With hybrid DFT (HSE06), we obtain for Ca3CdO4 in P-3m1 a computed min. direct gap of 2.25 eV and a computed energy gap including spin-orbit interaction of 2.24 eV.
With r2SCAN+rVV10, we obtain for (H3O)3(N2O5)(NO3)3 in P1, No. 1 a magnetic moment per atom of 0.0 Bohr magnetons per atom.
Calculations on NbGe2 (niobium digermanide) in Cmcm, No. 63 with DFT (r2SCAN) yield an E_form of the lowest-energy stoichiometric antisite pair of 2.32 eV.
With r2SCAN+U, we obtain for CeTiO4 in I41/a a magnetic moment per atom of 0.0 Bohr magnetons per atom.
Calculations on CsRbSe2 in Pmc21 with r2SCAN+rVV10 yield an E_f of -1.1 eV atom⁻¹.
Calculations on Pt2Sb in Pnma, No. 62 with DFT (r2SCAN) yield a volume of 18 Å^3/atom.
With DD-RSH-CAM with spin-orbit coupling, we obtain for SrCaO2 in R-3m a computed E_gap of 6.5 eV.
Calculations on WO2 (tungsten dioxide) in Pna2_1, No. 33 with r2SCAN+U yield a bulk modulus B of 250 GPa.
With DFT (r2SCAN), we obtain for KHf2N3 in I4/mmm, No. 139 a volume of 15 Å^3/atom.
Calculations on CsMn6Ge2 in P4/mmm with DFT (r2SCAN) yield a bulk modulus B of 33 GPa.
Calculations on BaPr2Sc2O7 in P4_2/mnm, No. 136 (against: Si) with G0W0 from r2SCAN (remark: 4f levels left out) yield a computed fundamental band gap from G₀W₀ of 5.95 eV.
With DFT (LDA), we obtain for the CeNiGe3 (110) surface in I4mm, No. 107 a surface formation energy of 1.3 J m-2.
Calculations on TaIr4Ge in I4/mmm with DFT (r2SCAN) yield a volume of 15 Å^3/atom.
Calculations on Ba4FeMo3O16 in P-4 with r2SCAN+U yield a volume of 17 Å^3/atom.
Calculations on the (001) surface of Cs2Ti2O5 in C2/m with r2SCAN+U+rVV10 yield a surface formation energy of 0.4 J m-2.
Calculations on AcZr35 in P-6m2, No. 187 with DFT (r2SCAN) yield a volume of 24 Å^3/atom.